[r²SCAN] Na4Sr2SiP4 (Cc): formation energy per atom = -0.82 eV atom⁻¹
[r²SCAN] trigonal LiPuCo2P2 (P-3m1, #164): formation energy per atom = -0.85 eV atom⁻¹
[r2SCAN+rVV10] triclinic C16H13BrN2O4S (P-1, #2): formation energy per atom = -0.21 eV atom⁻¹
[r²SCAN] Ru2MnSb (Fm-3m): formation energy per atom = -0.24 eV atom⁻¹
[r2SCAN+rVV10] orthorhombic TlSnCl3 (Cmcm, #63): formation energy per atom = -1.20 eV atom⁻¹
[r²SCAN] Hf3Ru2Ir (P4/mmm): formation energy per atom = -0.89 eV atom⁻¹
[r²SCAN] orthorhombic LaPt5Si2 (Immm, #71): formation energy per atom = -0.98 eV atom⁻¹
[r²SCAN] trigonal Li3CeBi2 (P-3m1, #164): formation energy per atom = -0.85 eV atom⁻¹